With GGA-PBEsol, we obtain for AgAuS [No. 12] an atomic volume of 19.3 Å³/atom.
With r²SCAN, we obtain for cubic double perovskite Ba2ScTaO6 an optical dielectric constant of 4.55, a lowest Γ-point optical vibrational wavenumber of 112 cm-1, a highest optical phonon frequency for q → 0 including the nonanalytic term of 812 cm-1 and a mean infrared-active phonon frequency of 176 cm-1.
Calculations on CsCrH3 [No. 140] with r2SCAN+rVV10 yield a DOS effective mass of electrons m_de of 5.05 m_e, an effective electron mass m_n* in the direction of lowest mass of 0.48 m_e, a heaviest principal electron mass of 3.38 m_e, a splitting between the lowest and next conduction bands at the conduction band minimum of 0.03 eV, a hole density-of-states effective mass of 15.42 m_e and an effective hole mass m_h* along the direction of smallest mass of 1.06 m_e.
Calculations on dilithium molybdate [No. 121] with HSE yield a computed band gap E_g of 6.02 eV.
With HSE, we obtain for Tl2GeF6 [Fm-3m] a computed minimum direct energy gap of 6.03 eV.
Calculations on Ba2SnBi2 [Imm2] with GGA-PBE yield a net magnetic moment μ of 0.00 μ_B/atom.
Calculations on Bi2Ge2S5 [No. 164] with r2SCAN, of the electrons alone, at long wavelengths yield a birefringence magnitude of 1.024 and a refractive index n of 4.095.
With GGA-PBEsol, we obtain for Er4HgSn4Se11 [No. 12] a formation energy per atom of -1.11 eV/atom.
With r²SCAN, we obtain for K2SrCu [P-3m1] a r2SCAN resistivity of a square wire of width 8 nm at 300 K of 25.2 μΩ cm.
Calculations on Zr3GeO8 [P-43m] (temperature: 300) with r²SCAN yield a four-phonon scattering fraction for heat-carrying modes at 300 K from the Boltzmann transport equation with r2SCAN of 5 % and a mean free path above which phonons carry half of the heat at 300 K (Boltzmann transport, r²SCAN) of 24.2 nm.
Calculations on Ca4Rh3H12 [No. 229] with r²SCAN yield a calculated density of 4.18 g/cc, a decomposition energy (negative if stable) of -22 meV/atom, an atomisation energy per atom of 3.45 eV/atom and a DOS at E_F of 0.13 per eV per atom.
With PBEsol, Reuss's bound at 300 K, we obtain for cubic Laves phase LuCo2 a PBEsol Reuss bulk modulus K_R at 300 K of 133.9 GPa.